Formula; Symmetry; System; Method; Remark; ²⁹Si isotropic hf coupling (Axx + Ayy + Azz)/3 [MHz]; ²⁹Si dipolar hyperfine coupling T (A∥ = a_iso + 2T) [MHz]
diamond cubic Si; Fd-3m; interstitial Fe, charge 0, spin 1, about Td symmetry, nucleus: Si with 4 Si at 2.36 Å, 6.09 Å from the atom with the most spin, mean of 24 alike; DD-PBE0 on HSE06 geometries; the isotropic part lacks core polarization; 0.61; -0.20